Q: What does PBEsol give for Sn3PbHgSe5 (Cm) (remark: doubtful: the cell and its end members may not have kept one structure)?
A: The excess enthalpy over a mechanical mixture of C2/m Sn4HgSe5 and C2/m Pb4HgSe5 is 0.830 meV/atom.